When YScGa4N6 (space group Cm) is calculated with GGA-PBE, the shortest distance from Y to its first shell of neighbours is 2.247 Å and the longest distance from Y to its first shell of neighbours is 2.361 Å.
We ran GGA-PBEsol on Tl2Y2S3O (space group Pm) and found that its shortest distance from Y to its first shell of neighbours is 2.173 Å and its longest distance from Y to its first shell of neighbours is 2.236 Å.
When M'-YTaO4 (space group P2/c) is calculated with GGA-PBEsol, the shortest distance from Y to its first shell of neighbours is 2.275 Å and the longest distance from Y to its first shell of neighbours is 2.494 Å.